DFT results

HSE06 ΔSCF gives a Si atom (bonded to 2 O at 1.57 to 1.65 Å and 2 C at 1.87 Å; 0.8 Å into the 3C-SiC from the interface) in a stack of SiO2 on 3C-SiC(001) (remark: atoms' shifts narrowly missed their lab check; one small model of the interface; the frozen core made Si's shifts 12% too large in test molecules) a core-level Si 2p binding-energy shift (relative to the mean line inside the 3C-SiC) of 0.92 eV.

HSE06 ΔSCF predicts that a Si atom (bonded to 2 O at 1.64 Å and 2 Si at 2.43 to 2.44 Å; 0.8 Å into the Si from the interface) in a stack of SiO₂ film on the Si(001) substrate in model 2 (remark: atoms' shifts narrowly missed their lab check; one small model of the interface; the frozen core made Si's shifts 12% too large in test molecules) has an EB − ⟨EB⟩ for Si 2p (average taken inside the Si layer) of 2.04 eV.

HSE06 ΔSCF on r2SCAN geometries gives a H–vacancy defect pair (Hᵢ–V_C) in 4H-SiC (4H polytype, charge +3, on the C site with 4 Si at 1.89 Å, atom: Si with 3 C at 1.82 Å, 2.2 Å from the defect) (remark: such values missed their lab check; the frozen core may make Si's shifts 10 to 20% too large) a Si 2p XPS chemical shift vs. the equivalent site in the defect-free crystal of 1.86 eV and a ΔEB(Si 2p) relative to the perfect-crystal Si site average of 1.88 eV.

PBEsol ΔSCF on r2SCAN geometries predicts that Cu at a substitutional site in diamond cubic Si [Fd3̄m] (charge -1, atom: Si with 1 Cu at 2.27 Å and 3 Si at 2.32 to 2.37 Å, 2.3 Å from the defect) (remark: such values missed their lab check; the ground state's spin is unsure; one k-point can split like atoms by about 0.3 eV; the frozen core may make Si's shifts 10 to 20% too large) has a Si 2p core-level shift (CLS) referenced to the ideal bulk crystal of -0.91 eV.

PBEsol ΔSCF on HSE06 geometries predicts that a Si atom (bonded to 4 N at 1.72 to 1.79 Å; 1.4 Å into the amorphous Si3N4 from the interface) in a stack of SiO₂ on the Si₃N₄ substrate (remark: atoms' shifts narrowly missed their lab check; one small model of the interface; the frozen core made Si's shifts 12% too large in test molecules) has a Si 2p CLS vs. mean BE inside a-Si₃N₄ of 0.51 eV, an initial-state component of the silicon 2p chemical shift from the mean peak position inside the amorphous Si₃N₄ of 0.41 eV and a final-state contribution to the Si 2p core-level shift relative to the mean line inside the amorphous Si₃N₄ of 0.10 eV.

PBEsol ΔSCF on r2SCAN geometries gives a vacancy–As defect pair (V_O–As_Si) in α-quartz SiO₂ (charge -1, atom: Si with 3 O at 1.65 to 1.68 Å and 1 As at 2.60 Å, 1.6 Å from the defect) (remark: such values missed their lab check; the frozen core may make Si's shifts 10 to 20% too large) a Si 2p core-level shift (CLS) referenced to the ideal bulk crystal of -2.57 eV.

HSE06 ΔSCF predicts that a Si atom (bonded to 4 O at 1.58 to 1.71 Å; 2.6 Å from the defect's centre; 0.1 Å into the amorphous Al2O3 from the interface) at an O vacancy (charge +2; 0.5 Å into the amorphous SiO2 from the interface) in a stack of amorphous SiO₂ capped with amorphous Al₂O₃ (remark: atoms' shifts narrowly missed their lab check; one small model of the interface; the frozen core made Si's shifts 12% too large in test molecules; includes this model's interface dipole) has a Si 2p XPS peak shift toward higher binding energy from the average position inside the amorphous SiO₂ before the defect is introduced of 1.74 eV.

r2SCAN ΔSCF on HSE06 geometries predicts that a Si atom (bonded to 4 O at 1.62 to 1.63 Å; 1.8 Å from the defect's centre; 4.2 Å into the amorphous Si4O5N2 from the interface) at an N vacancy (charge -1; 3.0 Å into the amorphous Si4O5N2 from the interface) in a stack of Si₄O₅N₂ film on the Si(001) substrate (remark: atoms' shifts narrowly missed their lab check; one small model of the interface; atoms move off their sites; the frozen core made Si's shifts 12% too large in test molecules; includes this model's interface dipole) has a Si 2p core-level shift relative to the mean binding energy inside defect-free Si of 3.44 eV.

HSE06 ΔSCF predicts that a Si atom (bonded to 3 Si at 2.33 to 2.36 Å; 0.0 Å from the defect's centre; 0.4 Å into the Si from the Si/SiO2 interface at the channel's upper face) at a Si dangling bond (backed by three Si, a centre of the Pb family) (charge -1; 0.4 Å into the Si from the Si/SiO2 interface at the channel's upper face) in a stack of HfO2/SiO2 on Si(110) (remark: atoms' shifts narrowly missed their lab check; one small model of the interface; the frozen core made Si's shifts 12% too large in test molecules) has a Si 2p core-level shift relative to the mean binding energy inside defect-free Si of -1.48 eV.

HSE06 ΔSCF gives a Si atom (bonded to 1 O at 1.66 Å and 3 Si at 2.36 to 2.42 Å; 4.9 Å from the defect's centre; 0.7 Å into the Si0.75Ge0.25 from the interface) at interstitial H (charge +1; 1.0 Å into the amorphous SiO2 from the interface) in a stack of SiO₂ on strained Si₀.₇₅Ge₀.₂₅(001) lattice-matched in plane to Si (remark: atoms' shifts narrowly missed their lab check; one small model of the interface; the alloy is an ordered stand-in; the frozen core made Si's shifts 12% too large in test molecules) a Si 2p BE shift (reference: mean line position inside defect-free Si₀.₇₅Ge₀.₂₅) of 1.32 eV.